Calculated properties

Be1 K2 P2 Rb2 (R-3m) was studied in r2SCAN+rVV10, where its volume equals 33.6 A^3/atom.
Na2S2O8 (P-1) was studied in DFT (r2SCAN), where its K0 equals 35 GPa.
TiNb2Pd8 (C2/m) was studied in DFT (r2SCAN), where its mean imaginary part of the interband dielectric function from 800 to 2500 nm equals 44.
sodium zinc arsenate (P63) was studied in DFT (r2SCAN), where its modulus of elasticity in shear equals 24.3 GPa, its Young's modulus (Y) equals 61.3 GPa, its ν equals 0.26, its mass density equals 3.96 g/cm3, its hydrostatic bulk modulus equals 40.2 GPa and its A^U equals 0.37.
Ir2 Mg3 Pt1 Y3 (P-62m) was studied in DFT (r2SCAN), where its L* (CIELAB colour) equals 80, its color coordinate a* equals 3, its color parameter b* equals 0.00 and its chroma C* equals 3.
C7H15BrN2O (P21) was studied in r2SCAN+rVV10 shifted to the HSE06 gap, where its real part of the refractive index at 589 nm with the electric field 31° off the a axis equals 1.58, its refractive index (589 nm, 15° from c) equals 1.59 and its refractive index along the b axis at 589 nm equals 1.64.
Within DFT (r2SCAN), Os3 W1 (P63/mmc) is found to have a density of states at the Fermi energy of 0.79 per eV per atom.
Within DFT (r2SCAN), filled skutterudite LaOs4P12 (Im-3) is found to have an absorptive part of the interband relative permittivity at 0.5 eV of 20, an absorptive part of the interband relative permittivity at 0.75 eV of 7.5, an absorptive part of the interband relative permittivity at 1 eV of 5.3, an absorptive part of the interband relative permittivity at 1.25 eV of 4.2, an absorptive part of the interband relative permittivity at 1.5 eV of 2.7 and an absorptive part of the interband relative permittivity at 2 eV of 6.6.
Within r2SCAN+rVV10, C9H10Br2O (P-1) is found to have an EFG tensor eigenvalue Vzz for O of 17.0 ×10²¹ V/m², a (Vxx − Vyy)/Vzz at the O site of 0.68, an absolute value of eQV_zz/h at the oxygen nucleus of 10.5 MHz and a highest-frequency O NQR line of 2.94 MHz.
SrNiIr2Ga4 (R-3m) was studied in DFT (r2SCAN), where its optical reflectivity R at 450 nm equals 47 %, its optical reflectivity R at 550 nm equals 53 %, its optical reflectivity R at 633 nm equals 62 % and its optical reflectivity R at 650 nm equals 61 %.
Within r2SCAN+rVV10, Mn1 Sb2 Sr2 (Pnma) is found to have a CBM effective mass of 1.50 m_e.
Within DFT (r2SCAN), In1 O2 Rb1 (R-3m) is found to have a NN In–O separation of 2.23 Å and a NN Rb–O separation of 2.84 Å.
Within DFT (r2SCAN), Pt2 Zn1 (Pnma) is found to have a NN Pt–Zn separation of 2.64 Å.
Within DFT (r2SCAN), Fe1 Pt3 Zn1 (C2/c) is found to have a NN Fe–Pt separation of 2.59 Å and a NN Pt–Zn separation of 2.62 Å.
Within DFT (r2SCAN), B14 Br2 Li10 O25 (F23) is found to have an average partial charge on lithium by Bader partitioning of 0.91 e, an average partial charge on boron by Bader partitioning of 2.43 e, an average partial charge on oxygen by Bader partitioning of -1.65 e and an average partial charge on bromine by Bader partitioning of -0.86 e.
K3TmSb2O6 (P-3m1) was studied in DFT (r2SCAN), where its Sb 5p orbital occupancy per atom equals 1.8, its mean energy of the filled antimony 5p states measured from the valence band edge equals -3.11 eV, its O 2p orbital occupancy per atom equals 5.1 and its mean energy of the filled oxygen 2p states measured from the valence band edge equals -2.09 eV.
Ge1 O8 Sr1 V2 (C2/c) was studied in DFT (r2SCAN), where its average volume of strontium atoms by Bader partitioning equals 17.5 Å^3, its average volume of germanium atoms by Bader partitioning equals 5.9 Å^3, its average volume of vanadium atoms by Bader partitioning equals 7.5 Å^3 and its average volume of oxygen atoms by Bader partitioning equals 15.7 Å^3.
Ir5 Ta4 (I4/mmm) was studied in DFT (r2SCAN), where its absorptive part of the interband relative permittivity at 0.5 eV equals 33, its absorptive part of the interband relative permittivity at 0.75 eV equals 32, its absorptive part of the interband relative permittivity at 1 eV equals 25, its absorptive part of the interband relative permittivity at 1.25 eV equals 24, its absorptive part of the interband relative permittivity at 1.5 eV equals 25 and its absorptive part of the interband relative permittivity at 2 eV equals 28.
Pu2 Sn1 Te6 Tl3 (C2/m) was studied in r2SCAN+rVV10, where its average partial charge on thallium by Bader partitioning equals 0.47 e, its average partial charge on plutonium by Bader partitioning equals 1.58 e, its average partial charge on tin by Bader partitioning equals 0.75 e and its average partial charge on tellurium by Bader partitioning equals -0.89 e.
Fe1 Ta2 W1 (Fm-3m) was studied in r2SCAN with spin–orbit coupling, where its anisotropy constant K equals -2.82 MJ/m³ and its E_MCA equals -1.1 meV per magnetic atom.
La2 O9 Si1 Ti2 (C2/m) was studied in DFT (r2SCAN), where its EFG tensor eigenvalue Vzz for Si equals -2.78 ×10²¹ V/m² and its (Vxx − Vyy)/Vzz at the Si site equals 0.16.
Within hybrid DFT (HSE06), Ag2 Al1 Cs1 F6 (R-3) is found to have a computed energy gap of 4.63 eV.
Within hybrid DFT (HSE06), La2 O5 S2 Ti2 (I4/mmm) is found to have a computed energy gap of 2.07 eV.
C36H22F10 (P-1) was studied in r2SCAN+rVV10, where its conduction-band effective mass at 16° from the a axis equals 1.3 m_e, its effective electron mass at 9° to the [10−1] direction equals 4.3 m_e and its conduction-band effective mass 8° off the ac-plane normal equals 8.1 m_e.